Computed values

PBEsol gives the surface step with line direction [1-12] on the (110) plane of Cu (copper) in Fm-3m, no. 225 (unreconstructed monatomic step, vicinal (5 3 -1) surface, terrace width 4.1 Å, Cu atom with coordination number 11 (cutoff 3.03 Å)) an outward relaxation perpendicular to the vicinal surface relative to the bulk-terminated position of 0.03 Å, a mean bond strain with respect to the bulk crystal of -0.3 % and a mean energy of the filled d states (E_F set to zero) of -2.81 eV.

r2SCAN + transition-state theory with r2SCAN vibrations gives the Ta adatom on Al/Ta-terminated D022 Al3Ta(112) (bulk-terminated surface) (remark: this method missed its lab check on pure metals' adatoms; its lowest form is Ta on Al's site plus Al adatom; a lower path may exist; uses lower magnetic states in which it wasn't relaxed) a lg D_defect (D in cm²/s, 300 °C, ⊥ [11-1]) of -21.6, a log10 of the surface diffusion coefficient for mass transport times layer thickness, δD_s in cm³/s, at 100 °C across [11-1] for the stoichiometric crystal of -63.1, a log10 of the surface diffusion coefficient for mass transport times layer thickness, δD_s in cm³/s, at 300 °C across [11-1] for the stoichiometric crystal of -44.5 and a log10 of the surface diffusion coefficient for mass transport times layer thickness, δD_s in cm³/s, at 400 °C across [11-1] for the stoichiometric crystal of -39.3.

transition-state theory on r2SCAN+rVV10 gives one CO2 molecule in normal-density SiO2 continuous random network generated by bond switching (bottleneck of the migration path in one cell (ring of 7 Si, 7 O), centred 2.5 Å from the nearest unperturbed host atom, with a shortest contact of 2.49 Å between O and O) (remark: not checked against measurements; the glass is a bond-switching model; may hold only below about 10^4 Pa; uncertain by an order of magnitude or more; a real film may be far more permeable) a base-10 logarithm of the gas permeability of that cell in mol/(m·s·Pa) at 25 °C in the dilute limit of -24.7.

binary-encounter-Bethe (BEB) theory on Hartree-Fock orbitals with an ωB97M-V threshold predicts that gaseous Ge(O)Me2 (name: dimethyloxogermanium) (remark: not checked against measurements) has a total electron impact ionisation cross-section at 10 eV of 0.109 Å², a total electron impact ionisation cross-section at 12 eV of 0.445 Å², a total electron impact ionisation cross-section at 15 eV of 1.33 Å², a total electron impact ionisation cross-section at 20 eV of 3.51 Å², a total electron impact ionisation cross-section at 30 eV of 6.88 Å² and a total electron impact ionisation cross-section at 50 eV of 9.76 Å².

ωB97M-V//ωB97X-D3(BJ) gives LaOF⁻(g) → LaO(g) + F⁻(g) (remark: not checked against measurements; the ion may have a lower form) a dissociation energy (T = 0 K) of 3.54 eV.

ωB97M-V//ωB97X-D3(BJ) predicts that gaseous C6H7 (SMILES [CH2]C1=CC=CC1) (remark: not checked against measurements) has an EA_adiab of 0.54 eV.

optB88-vdW//rev-vdW-DF2 gives adsorbed H2 on Si-terminated Mo5Si3(110) (remark: the same calculation in rev-vdW-DF2 missed its lab check) a chemisorption or physisorption energy (negative if bound) of -0.07 eV.

r2SCAN gives (20-21)[1-210] symmetric tilt grain boundary in hcp Ti (remark: not checked against measurements; r2SCAN puts another bulk phase lower) an ideal work of separation of 3.65 J m-2.

r2SCAN ΔSCF on r2SCAN+rVV10 geometries gives an S atom (bonded to 2 O, and to Co of the surface) of intact adsorbed SO2 on bare CoSi2(111) slab whose topmost trilayer is Si–Co–Si (at a coverage of 0.91/nm²) (remark: its lab check passed, but had no case like this) a S 2p3/2 core-level binding energy relative to E_F (calibrated against one experimental peak) of 164.94 eV.

r2SCAN gives a freestanding 2.95-nm-thick (110)-oriented thin film of RuAl (ruthenium aluminide) in Pm-3m, no. 221 (14 atomic planes, ordered array of 7.9 N adatoms per nm² on the upper surface) (remark: magnetic here, unlike the bulk, perhaps spuriously; functionals differ widely on its moments) a N(E_F) per atom of the conductor of 0.743 states/(eV atom).

r2SCAN+rVV10 gives a free-standing (010) film of 6 cation layers cut from polar orthorhombic (Pca21) ZrO2 (polar axis c, with 2 NH3 taken up on each face per 27 Å² cell) (remark: not checked against measurements) a polar displacement in the middle of the film as a fraction of the bulk value, along the bulk displacement direction of 105 %, an absolute in-plane polar displacement of the cations with respect to the anions at mid-film of 0.303 Å and a magnitude of the cation off-centring relative to the anions, perpendicular to the surface, at the centre of the film of 0.000 Å.

HSE06 on r2SCAN geometries predicts that an O atom (bonded to 4 Zn; 2.52 Å from the defect) at an O vacancy (charge +2; the missing O was bonded to 1 In, 1 Ga and 2 Zn; nearest metals Zn at 1.7 Å, In at 2.3 Å, Ga at 2.5 Å, Zn at 3.1 Å and Zn at 3.3 Å) in amorphous In-Ga-Zn-O (In:Ga:Zn = 1:1:2) (remark: such values missed their lab check; a learned potential made the glass; includes a lasting rearrangement of the glass) has a nuclear quadrupole coupling constant C_Q of ¹⁷O of -1.60 MHz.

r2SCAN gives Nb at the Σ9 (114)[1-10] symmetric tilt grain boundary in bcc Mo (substituting on the most open Mo site, one solute atom per 0.84 nm²) (remark: this method missed its lab check) an E_seg relative to a substitutional site in bulk Mo (negative if bound) of -0.55 eV.

ωB97M-V//ωB97X-D3(BJ) gives the dissociative attachment of a free electron to MoCl2Br (gas phase, products MoClBr⁻ and Cl) (remark: not checked against measurements) a minimum energy thermochemically required for the reaction at 0 K of 1.43 eV.

HSE06 band edges on the r2SCAN+rVV10 line-up predicts that a wurtzite Al0.67Sc0.33N(0001) film sandwiched between Al-terminated RhAl(001) electrodes under short-circuit conditions (8-cation-layer monodomain film, minority cations ordered in zigzag chains, sharp interfaces, CsCl-structure RhAl electrodes strained to the film lattice) (remark: this method missed its lab check; the electrode is strained by up to 5.3%) has a Φ_n (P pointing away from the interface) of 0.76 eV, an electron SBH at the interface on the head side of the polarization vector of 1.88 eV, a φ_Bp at the interface where P points from the electrode into the film of 3.59 eV and a p-type SBH (polarization into the interface) of 2.47 eV.

B3LYP-D4/C-PCM gives the transition state in the aqueous cleavage of the Si-Si bond of Si(SiH3)2(OH)-SiH3 (a cluster model of silicon) by water (no further explicit waters, etchant at 1 mol/L, direct path with no adduct; at this point: Si-O forms, Si-Si breaks and H transfer) a length of the Si–Si bond to the leaving group of 3.213 Å, an absolute value of the imaginary frequency of 203 cm⁻¹, a silicon–oxygen separation along the forming bond of 1.832 Å and an angle between the forming bond and the leaving-group bond of 73 °.

optB88-vdW//rev-vdW-DF2 predicts that SiClN(C(CH3)(NCH(CH3)2))(CH(CH3)2) on the silicon-terminated face of (111)-oriented NiSi2 (remark: the same calculation in rev-vdW-DF2 missed its lab check) has an E_form relative to CH4, NH3, SiH4, HCl and H2 gases of 4.25 eV.

RPBE predicts that interstitial Cl in ScSi in Cmcm (remark: not checked against measurements) has a relative formation energy of Cl (most stable site = 0) under extreme Sc-rich conditions, at which a native defect forms at no energy cost of 3.31 eV, a relative formation energy of Cl (most stable site = 0) under extreme Si-rich conditions, at which a native defect forms at no energy cost of 0.82 eV and a ΔE_f relative to the most stable Cl site (midpoint chemical potentials) of 1.68 eV.

RPBE predicts that B substituting for Si at the metastable form of the coincidence interface of C54 TiSi2(001) with N-terminated wurtzite AlN(000-1) (a single solute atom per 0.79 nm², 4:9 in-plane cell ratio, misoriented by 0.1°, AlN strained 2.5%/1.9%, shortest axis taken as a and longest as c) (remark: the same calculation in r2SCAN missed its lab check; an idealized interface, with no sites tried inside the AlN; the clean interface may be only metastable; the conductor would break within itself first; includes a transfer of charge that parted faces wouldn't have) has a Rice-Wang change in work of separation per solute atom, solute on the AlN fracture surface (negative if embrittling) of -2.82 eV.

HSE06 predicts that P on N's site in GaAl7N8 in Cm (an ordered alloy, on the 2a site with 3 Al + 1 Ga neighbours at a mean 1.91 Å, with the pure elements as reservoirs) (remark: an unsure finite-size correction; not checked against measurements) has a formation energy in the +6 charge state with the Fermi level at the valence band maximum of 1.48 eV.

DD-PBE0 gives N on O's site in amorphous In-Ga-Zn oxide (In:Ga:Zn = 2:2:1) (at an O site originally bonded to Ga at 1.84 Å, Zn at 2.02 Å, In at 2.09 Å) (remark: a learned potential made the glass; not checked against measurements, and a related check on crystals missed; a single hole may be bound too weakly; one site in one model) a donor ionization energy (+/0) of 1.36 eV, a (0/−) CTL below the CBM of 0.71 eV, a (+/0) CTL above the VBM of 2.07 eV and an acceptor ionization energy (0/−) of 2.73 eV.

PBE0-D3(BJ)/SMD//B3LYP-D4 with no outer waters predicts that the aqueous conversion of [VO2(H2PO4)(H2O)3] (distorted octahedral, singlet, ligand bound by 1 phosphoryl O, protonated at phosphoryl O ×2) to [VO(H2PO4)(OH)2] (tetrahedral, singlet, ligand bound by 1 phosphoryl O, protonated at phosphoryl O ×2) (balanced by liquid water; ligand, in any protonation state: phosphate) (remark: not checked against measurements) has a standard Gibbs free energy change at 25 °C of -30.7 kJ mol⁻¹.

RPBE gives zinc cluster containing 5 atoms, supported on ruthenium(0001) (without surface reaction) (remark: the same calculation in r2SCAN+rVV10 missed its lab check; a larger cell may hold a lower, longer shape) an energy of the heaped or upright form less the flat-lying form of 0.48 eV.

r2SCAN-D4//ωB97X-D3(BJ) predicts that the gas-phase dissociative ionization e⁻ + PCl2(NHtBu) → PCl2⁺ + NHtBu + 2 e⁻ (remark: not checked against measurements) has a minimum energy thermochemically required for the reaction at 0 K of 11.72 eV.